Simulation summary

[CCSD(T)//ωB97X-D3(BJ)] gaseous CuS, name: copper monosulfide (remark: not checked against measurements): VIE = 8.56 eV, AIE = 8.57 eV, vertical electron affinity = 2.04 eV, EA_ad = 2.06 eV, anion vertical detachment energy = 2.05 eV
[B2GP-PLYP-D3(BJ)//ωB97X-D3(BJ)] gaseous BI2, name: boron diiodide (remark: not checked against measurements): VIE = 7.74 eV, vertical electron affinity = 0.90 eV, EA_ad = 1.75 eV, anion vertical detachment energy = 2.54 eV
[CCSD(T)//ωB97X-D3(BJ)] gaseous P(OH)3, name: trihydroxyphosphine (remark: not checked against measurements): VIE = 10.00 eV, AIE = 8.90 eV, EA_ad (anion is a loosely bound fragment complex) = 0.11 eV, VDE of the anionic complex of weakly interacting fragments = 0.98 eV
[r²SCAN-D4//ωB97X-D3(BJ)] gaseous SeH(SMe), name: hydrido(methanethiolato)selenium (remark: not checked against measurements): VIE = 8.94 eV, AIE = 8.12 eV, EA_ad = 0.80 eV, anion vertical detachment energy = 1.98 eV
[r²SCAN-D4//ωB97X-D3(BJ)] gaseous Ir(OMe)3, name: trimethoxoiridium (remark: not checked against measurements): VIE = 7.72 eV, AIE = 7.43 eV, vertical electron affinity = 0.23 eV, EA_ad = 0.99 eV, anion vertical detachment energy = 1.79 eV
[B2GP-PLYP-D3(BJ)//ωB97X-D3(BJ)] gaseous BiF2, name: bismuth difluoride (remark: not checked against measurements): VIE = 8.75 eV, AIE = 8.68 eV, vertical electron affinity = 1.49 eV
[ωB97M-V//ωB97X-D3(BJ)] gaseous V(SH)4, name: tetrakis(sulfanyl)vanadium (remark: not checked against measurements; unsure, as CCSD(T) disagrees): VIE = 8.73 eV, AIE = 8.41 eV, vertical electron affinity = 2.69 eV, EA_ad = 3.22 eV, anion vertical detachment energy = 3.64 eV
[r²SCAN-D4//ωB97X-D3(BJ)] gaseous NbO(OH), name: hydroxooxoniobium (remark: not checked against measurements): VIE = 7.47 eV, AIE = 7.32 eV, vertical electron affinity = 0.80 eV
[ωB97M-V//ωB97X-D3(BJ)] gaseous MgFCl, name: chlorofluoromagnesium: VIE = 11.87 eV
[r²SCAN-D4//ωB97X-D3(BJ)] gaseous AsH2Ph, name: phenylarsine (remark: not checked against measurements): VIE = 8.96 eV, AIE = 8.25 eV
[B2GP-PLYP-D3(BJ)//ωB97X-D3(BJ)] gaseous BCl3(PMe3), name: trichloro(trimethylphosphine)boron (remark: not checked against measurements): VIE = 9.65 eV, adiabatic IP (cation fragments into a weakly bound complex) = 8.76 eV
[ωB97M-V//ωB97X-D3(BJ)] gaseous TiEtCl3, name: trichloro(ethyl)titanium (remark: not checked against measurements): VIE = 10.16 eV, AIE = 9.32 eV, vertical electron affinity = 1.83 eV, EA_ad = 2.39 eV, anion vertical detachment energy = 2.81 eV
[PBE0-D3(BJ)//ωB97X-D3(BJ)] gaseous MoCl5(SMe), name: pentachloro(methanethiolato)molybdenum (remark: not checked against measurements): VIE = 8.84 eV, adiabatic IP (cation undergoes rearrangement) = 7.79 eV, vertical electron affinity = 3.28 eV, EA_ad = 4.37 eV, anion vertical detachment energy = 4.53 eV
[PBE0-D3(BJ)//ωB97X-D3(BJ)] gaseous LuOF, name: fluorooxolutetium (remark: not checked against measurements): VIE = 8.91 eV, AIE = 8.39 eV, vertical electron affinity = 1.50 eV, EA_ad = 1.56 eV, anion vertical detachment energy = 1.64 eV
[B2GP-PLYP-D3(BJ)//ωB97X-D3(BJ)] gaseous Sc(SH)2, name: bis(sulfanyl)scandium (remark: not checked against measurements): VIE = 7.08 eV, AIE = 6.67 eV, vertical electron affinity = 1.38 eV, EA_ad = 1.47 eV, anion vertical detachment energy = 1.49 eV
[PBE0-D3(BJ)//ωB97X-D3(BJ)] gaseous Ta(NtBu)(NH2)2, name: diamido(tert-butylimido)tantalum (remark: not checked against measurements): VIE = 6.80 eV, AIE = 6.22 eV, vertical electron affinity = 0.38 eV, EA_ad = 0.44 eV, anion vertical detachment energy = 0.44 eV